Ir (Fm-3m, no. 225), random substitution of iridium by ruthenium, defect-to-lattice-site ratio 12.0:100 / PBEsol / d_min(Ru–Ru): 2.66 Å / minimum interatomic distance r_min for Ru-Ir pairs: 2.66 Å / d_min(Ir–Ir): 2.66 Å